{"compound": "ordered Ga0.625Al0.375As", "space_group": "R3m", "method": "DFT (PBEsol)", "lowest optical phonon at the zone centre (negative if imaginary) [cm⁻¹]": 31.47, "mean lattice thermal conductivity at 300 K [W/(m K)]": 27.76, "lattice thermal conductivity across the c axis at 300 K [W/(m K)]": 31.44, "lattice thermal conductivity along the c axis at 300 K [W/(m K)]": 20.38, "mean lattice thermal conductivity at 300 K with a single isotope of each element [W/(m K)]": 28.07}
{"compound": "InPd2Au", "space_group": "P4/mmm", "method": "vdW-DF", "density of states within about 0.2 eV of the Fermi level [states/eV per atom]": 0.173, "mean Fermi velocity [10⁵ m/s]": 6.118}
{"compound": "TiW2TaSi4", "space_group": "Pmm2", "method": "vdW-DF2", "calculated band gap [eV]": 0.0}
{"compound": "VMgO3", "space_group": "Cmcm", "system": "-1% uniaxial strain along [001]", "method": "HISS", "calculated band gap [eV]": 5.5}
{"compound": "AlGaCdSSe3", "space_group": "P1", "system": "+1% biaxial strain in the (001) plane", "method": "HSE06 hybrid DFT", "lattice constant a [Å]": 5.810, "lattice constant b [Å]": 5.858, "lattice constant c [Å]": 6.674, "density [g/cm³]": 4.410, "mean distance to the nearest neighbour [Å]": 2.376, "shortest distance from Cd to its first shell of neighbours [Å]": 2.574}
{"compound": "CuPd3", "space_group": "I4/mmm", "method": "DFT-LDA", "volume [Å³ per atom]": 13}
{"compound": "AlNH2", "space_group": "P3m1", "method": "HSE06+D3(BJ)", "calculated smallest direct gap [eV]": 6.417}
{"compound": "Al3Cu2Ca", "space_group": "P6/mmm", "method": "HISS", "calculated band gap [eV]": 0.0}
{"compound": "Ru2Nb", "space_group": "I4/mmm", "method": "r2SCAN meta-GGA", "density of states within about 0.2 eV of the Fermi level [states/eV per atom]": 0.763, "mean Fermi velocity [10⁵ m/s]": 4.538, "Drude plasma energy (mean over directions) [eV]": 5.944, "Drude plasma energy (in the basal plane) [eV]": 6.780, "Drude plasma energy (along c) [eV]": 3.748, "resistivity times mean free path, ρλ (mean over directions) [10⁻¹⁶ Ω m²]": 8.659}
{"compound": "Zn3STe2", "space_group": "Cmc21", "method": "r2SCAN+D3(BJ)", "hole mass (harmonic mean over directions) [m_e]": 0.392}
{"compound": "SnZn2AuSr", "space_group": "Imm2", "method": "DFT (PBEsol)", "remark": "without LO-TO splitting", "top optical phonon [cm⁻¹]": 192}
{"compound": "AlZr2Sc", "space_group": "P4/mmm", "method": "DFT (PBEsol)", "density of states within about 0.2 eV of the Fermi level [states/eV per atom]": 1.188, "mean Fermi velocity [10⁵ m/s]": 2.398, "shear modulus (Hill average) [GPa]": 39.39, "Young's modulus (Hill average) [GPa]": 102.9, "elastic constant C11 [GPa]": 132.8, "elastic constant C12 [GPa]": 64.06}
{"compound": "BiSc3SeTe5", "space_group": "Cm", "system": "+2% biaxial strain in the (100) plane", "method": "rVV10", "remark": "without LO-TO splitting", "top optical phonon [cm⁻¹]": 232}
{"compound": "NbScSr2O6", "space_group": "Fm-3m", "system": "on the lattice of Ba2ScNbO6", "method": "HSE06+BSE", "binding energy of the lowest direct exciton [eV]": 0.541, "refractive index at 589 nm with excitons": 2.286}
{"compound": "HgCd5Se4Te2", "space_group": "P3m1", "system": "+4.5% uniaxial strain along [11-20], other dimensions held", "method": "HSE06 hybrid DFT", "calculated band gap [eV]": 0.5}
{"compound": "CuPd2Sc", "space_group": "I4/mmm", "method": "vdW-DF3-opt2", "volume [Å³ per atom]": 15}
{"compound": "Al4Pd3Ir", "space_group": "P4/mmm", "method": "r2SCAN meta-GGA", "energy of formation [eV per atom]": -0.9}
{"compound": "GaScZnS3Te", "space_group": "P1", "method": "LAK", "remark": "doubtful: it includes the strain energy of another functional's geometry", "energy of formation [eV per atom]": -1.1}
{"compound": "PtSn2S4Se2", "space_group": "C2/m", "method": "r2SCAN+D3(BJ)", "lowest optical phonon at the zone centre (negative if imaginary) [cm⁻¹]": 56.82}
{"compound": "HgAu2SiS3Se", "space_group": "Cm", "method": "evGW0@PBEsol", "calculated band gap [eV]": 1.6}
{"compound": "NaYSeTe", "space_group": "I212121", "system": "+0.8% biaxial strain in the (001) plane", "method": "r2SCAN meta-GGA", "lattice constant a [Å]": 7.563, "lattice constant b [Å]": 7.620, "lattice constant c [Å]": 9.367, "density [g/cm³]": 3.918, "mean distance to the nearest neighbour [Å]": 2.836, "shortest distance from Te to its first shell of neighbours [Å]": 2.974}
{"compound": "Nb2TaC2", "space_group": "Immm", "method": "PET-MAD-S 1.6 (machine-learned potential)", "volume [Å³ per atom]": 13}
{"compound": "Ti2HfS6", "space_group": "R-3", "system": "on the lattice of HfZr2S6", "method": "rVV10", "remark": "doubtful: the cells may differ in a second way, such as a distortion that only some of them made, so their differences needn't come from the stated change", "lowest optical phonon at the zone centre (negative if imaginary) [cm⁻¹]": 66.25}
{"compound": "ZnIrBa2N", "space_group": "P4/mmm", "method": "HSE06 hybrid DFT", "density of states within about 0.2 eV of the Fermi level [states/eV per atom]": 0.299}
{"compound": "Cs2RbInF4", "space_group": "P2/m", "method": "HSE06 hybrid DFT", "volume [Å³ per atom]": 25}
{"compound": "MnBa2TeO6", "space_group": "Fm-3m", "system": "+1.5% biaxial strain in the (001) plane, other dimensions held", "method": "HSE06 hybrid DFT", "remark": "not the ground state", "mean distance to the nearest neighbour [Å]": 2.160, "shortest distance from Mn to its first shell of neighbours [Å]": 2.174, "longest distance from Mn to its first shell of neighbours [Å]": 2.232}
{"compound": "HfBa2Se4", "space_group": "I4/mmm", "system": "+1% biaxial strain in the (001) plane", "method": "PBEsol+D3(BJ)", "volume [Å³ per atom]": 30}
{"compound": "FrAgF5", "space_group": "C2/m", "system": "+2% biaxial strain in the (010) plane", "method": "r2SCAN meta-GGA", "lattice constant a [Å]": 11.45, "lattice constant b [Å]": 4.201, "lattice constant c [Å]": 7.171, "density [g/cm³]": 5.247, "mean distance to the nearest neighbour [Å]": 2.138, "shortest distance from F to its first shell of neighbours [Å]": 1.910}
{"compound": "Tl2ZrF6", "space_group": "P-3m1", "system": "+2% biaxial strain in the (0001) plane", "method": "WC", "calculated smallest direct gap [eV]": 5.085}
{"compound": "ordered Hg0.8Cd0.2Se0.4Te0.6", "space_group": "Imm2", "method": "DFT-LDA", "volume [Å³ per atom]": 31}
{"compound": "Cu2Si", "space_group": "Immm", "method": "optB88-vdW", "energy of formation [eV per atom]": 0.1}
{"compound": "Ni3Sr", "space_group": "R-3m", "method": "AM05+U+SOC", "calculated band gap [eV]": 0.0}